| formula | system | method | remark | result |
|---|---|---|---|---|
| a-SiO2 with 4.1 F/nm² | reaction RuCp2 → Ru(C5H5)* + C5H5* (opening one of the surface's Si-O bonds; RuCp2 = bis(cyclopentadienyl)ruthenium), 1.45 nm² cell, gas at 10 Pa | transition-state theory on ωB97M-V//r²SCAN+rVV10 | r2SCAN+rVV10 missed its lab check on sticking probabilities; one patch of a glass that a learned potential made; the slab has a lower form | Arrhenius activation energy of the reaction from the adsorbed state (250 °C) 3.41 eV; log10 of the rate constant of the reaction from the adsorbed state in s⁻¹ (250 °C) -20.2; log10 of the reverse rate constant in s⁻¹ (250 °C) 11.2; log10 of the forward rate per site in s⁻¹, ignoring the reverse reaction (250 °C) -26.8 |
| bare TiN(100) slab | reaction [C3H3N2]* + Ru(EtCp)2 → EtCp* + [C3H3N2]Ru(EtCp)* (Ru(EtCp)2 = bis(ethylcyclopentadienyl)ruthenium) at a full inhibitor layer of imidazole (bound by imidazole → C3H3N2* + ½ H2; 3.9 per nm²), 1.78 nm² cell, gas at 10 Pa | transition-state theory on rev-vdW-DF2//r²SCAN+rVV10 | not checked against measurements; from a constrained structure, not a true saddle; other bonds change too; with estimated vibrations | Arrhenius activation energy of the reaction from the adsorbed state (250 °C) 1.63 eV; log10 of the rate constant of the reaction from the adsorbed state in s⁻¹ (250 °C) -2.2; log10 of the reverse rate constant in s⁻¹ (250 °C) 1.1; log10 of the forward rate per site in s⁻¹, ignoring the reverse reaction (250 °C) -9.5 |
| amorphous HfO2 with 6.7 OH/nm² | reaction [C6H6N]* + HfCp(OMe)3 → OMe* + [C6H6N]Hf(C5H5)(OMe)2 (HfCp(OMe)3 = (cyclopentadienyl)trimethoxohafnium) at a full inhibitor layer of aniline (bound by aniline + OH* → C6H6N* + H2O; 4.2 per nm²), 1.19 nm² cell, gas at 10 Pa | transition-state theory on rev-vdW-DF2//r²SCAN+rVV10 | not checked against measurements; one patch of a glass that a learned potential made; with estimated vibrations | Arrhenius activation energy of the reaction from the adsorbed state (250 °C) 1.79 eV; log10 of the rate constant of the reaction from the adsorbed state in s⁻¹ (250 °C) -9.7; log10 of the reverse rate constant in s⁻¹ (250 °C) -5.7; log10 of the reaction probability per collision (250 °C) -23.5 |